Calculations on the Cu-Ni-Pd compound Cu2Ni4Pd (space group Cm, monoclinic) with GGA-PBEsol yield a spin polarisation in the vicinity of the Fermi level of -45.24 %, a maximum spin magnetic moment on a single atom of 0.561 μB and a Cu2Pd5–Cu2Ni5 mixing energy (C2/m endmembers as reference) of 20.02 meV/atom.
With r2SCAN+D3(BJ)-ATM+SOC, we obtain for the (1 0 0) surface plane of HfPdCuSi2 (hafnium palladium copper silicide) (space group I-4m2, tetragonal) (d_slab = 3.8 Å) (remark: doubtful: it includes the strain energy of another functional's geometry) a surface energy σ of 2.12 J m⁻².
With GGA-PBEsol, we obtain for the (1 0 1) surface plane of Ru-Co-Cu-Al compound Ru2CoCuAl2 (space group P4/mmm, tetragonal) (d_slab = 8.3 Å) a workfunction of 4.29 eV.
When bulk CdO (Fm-3m) is measured, the smallest direct gap is 2.28 eV. Calculations on the (10-10) surface plane of CdO (cadmium oxide) (space group P63/m, hexagonal) (d_slab = 19.7 Å) with HSE yield a calculated direct band gap of 1.341 eV.
With r²SCAN, we obtain for Cl_S (site 2 of 3) in Sc5GeS5 (space group C2/m, monoclinic) (site fraction 1/20) an average DOS within approximately ±0.4 eV of the Fermi level of 0.250 states/eV per atom.
With HSE, we obtain for the YK2O6I(1 1 0) surface (space group Fm-3m, cubic) (d_slab = 8.7 Å) an EA of 3.29 eV.
Calculations on Sc_Nb (site 3 of 3) in Nb5Si3 (niobium silicide) (space group I4/mcm, tetragonal) (doped with 10% scandium) with r2SCAN+SOC yield an average DOS within approximately ±0.4 eV of the Fermi level of 0.353 states/eV per atom.
With HSEsol, we obtain for B_i× in V-phase AlSc2Si2 (30-atom host supercell) an average DOS within approximately ±0.4 eV of the Fermi level of 0.292 states/eV per atom.
With r2SCAN+D3(BJ), we obtain for P_Se in a sheet of PtHfS3Se (doped with 25% phosphorus) a total magnetization of the cell of 1 μB and a maximum spin magnetic moment on a single atom of 0.408 μB.
Calculations on Bi8SeS5 (space group C2/m) with PET-OMAD-S (machine-learned potential) (remark: doubtful: it includes the strain energy of another functional's geometry) yield an enthalpy of formation of -0.25 eV atom⁻¹.
With r2SCAN+SOC, we obtain for V_Cu× in Ca2IrCuN (calcium iridium copper nitride) (space group P4/mmm, tetragonal) (supercell size: 30 atoms, reference: pure elements) (remark: doubtful: it includes the strain energy of another functional's geometry) a defect formation energy of -0.16 eV.
Calculations on CdK2GeO4 (space group I-4, tetragonal) with DFT-LDA yield an average electron effective mass of 0.39 m_0.